formula	case	method	remark	initial-state ΔBE(Zn 1s) vs. the Zn mean in the defect-free film [eV]	initial-state Zn 1s core-level binding energy shift relative to the same atom in the defect-free structure [eV]
amorphous Ga-Zn oxide (Ga:Zn = 5:1)	Zn atom (bonded to 5 O; to 4 O without the defect; 2.58 Å from the defect) at an O vacancy holding two H (charge +2; as one H on metal and a hydroxyl; the missing O was bonded to 3 Ga; nearest metals Ga at 1.8 Å, Ga at 1.8 Å, Ga at 2.5 Å, Ga at 3.3 Å and Ga at 3.4 Å)	r2SCAN meta-GGA	not checked against measurements; a learned potential made the glass; without the cell's charged background, about 0.2 eV higher per unit of positive charge; with the core hole its sign may differ	0.58	0.51
amorphous In-Ga-Zn oxide (In:Ga:Zn = 1:1:2)	Zn atom (bonded to 5 O; 2.81 Å from the defect) at interstitial H (charge +1; as a hydroxyl; nearest metals Zn at 2.4 Å, Zn at 2.6 Å, Zn at 2.8 Å, Ga at 2.9 Å and In at 3.0 Å)	r2SCAN meta-GGA	not checked against measurements; a learned potential made the glass; includes a lasting rearrangement of the glass; without the cell's charged background, about 0.2 eV higher per unit of positive charge; with the core hole its sign may differ	0.27	-0.14